Simulation summary

InSbSeTe2 (R3m, rhombohedral); PET-OMAD-S+D3(BJ) (machine-learned potential); elastic modulus C44 17.66 GPa; Poisson's ratio from the Hill-averaged bulk and shear moduli 0.350
Ba3HfO5 (I4/mcm, tetragonal); SevenNet-0 (machine-learned potential); elastic modulus C44 26.13 GPa; max. Γ phonon freq. (computed cell) 741.9 cm-1; Poisson's ratio from the Hill-averaged bulk and shear moduli 0.302; speed of sound (longitudinal, polycrystalline) 3.786 km/s; transverse elastic wave velocity in the polycrystal 2.017 km/s; elastic Debye temperature θD 249.5 K
LaGe2NbO8 (I-4m2, tetragonal); LDA; elastic modulus C44 54.03 GPa; max. Γ phonon freq. (computed cell) 881.6 cm-1; Poisson's ratio from the Hill-averaged bulk and shear moduli 0.344; speed of sound (longitudinal, polycrystalline) 6.971 km/s; transverse elastic wave velocity in the polycrystal 3.397 km/s; elastic Debye temperature θD 491.8 K
AuGaAl (P4mm); MACE-MPA-0 (machine-learned potential); elastic modulus C44 18.59 GPa; Poisson's ratio from the Hill-averaged bulk and shear moduli 0.426; speed of sound (longitudinal, polycrystalline) 3.099 km/s; transverse elastic wave velocity in the polycrystal 1.114 km/s; elastic Debye temperature θD 141.9 K
YScAlN3 (P3m1, trigonal); SevenNet-0 (machine-learned potential); elastic modulus C44 106.1 GPa
Ga2CO (R3m, rhombohedral); SevenNet-l3i5 (machine-learned potential); elastic modulus C44 53.00 GPa
ZrMoN2 (P-6m2, hexagonal); PET-MAD-S 1.6 (machine-learned potential); elastic modulus C44 142.8 GPa
Mg4Al3In (R-3m, rhombohedral); PET-MAD-S 1.6 (machine-learned potential); elastic modulus C44 30.78 GPa; max. Γ phonon freq. (computed cell) 297.0 cm-1; energy of mixing ΔE_mix (reference states: MgAl and MgIn, both in space group R-3m) 15.46 meV per atom; Poisson's ratio from the Hill-averaged bulk and shear moduli 0.271; speed of sound (longitudinal, polycrystalline) 5.378 km/s; transverse elastic wave velocity in the polycrystal 3.016 km/s
InGaAl4P6 (P3m1, trigonal); PET-OMat-S+D3(BJ) (machine-learned potential); elastic modulus C44 37.90 GPa; max. Γ phonon freq. (computed cell) 478.6 cm-1
Y2CSe (R-3m); MACE-MPA-0 (machine-learned potential); elastic modulus C44 71.97 GPa
TiGeCSi (P3m1, trigonal); MACE-MPA-0 (machine-learned potential) (remark: doubtful: it relaxed to a cell whose proportions differ from the given one's by over 8%); elastic modulus C44 29.97 GPa; Poisson's ratio from the Hill-averaged bulk and shear moduli 0.373; speed of sound (longitudinal, polycrystalline) 5.897 km/s; transverse elastic wave velocity in the polycrystal 2.654 km/s; elastic Debye temperature θD 353.8 K
Cs2TiPCl (P-6m2, hexagonal); SevenNet-0 (machine-learned potential); elastic modulus C44 6.05 GPa; Poisson's ratio from the Hill-averaged bulk and shear moduli 0.352; speed of sound (longitudinal, polycrystalline) 2.978 km/s; transverse elastic wave velocity in the polycrystal 1.421 km/s; elastic Debye temperature θD 142.0 K